* OH-terminated bixbyite In$_{2}$O$_{3}$(111) with a bridging OH density of 3.4 nm⁻², surface In atom (bonded to 5 O, and to O of the adsorbate; 1.7 Å below the adsorbate-free surface's top heavy atom; one of 2 alike) beside reacted acetic acid (split into C2H3O2 (on In) and H (on O)), coverage 0.56 per nm²: r2SCAN+rVV10 (remark: other products may be lower) In-O bond length (min) 2.10 Å, longest In–O bond length 2.28 Å, In(surface)-O(adsorbate) bond distance 2.33 Å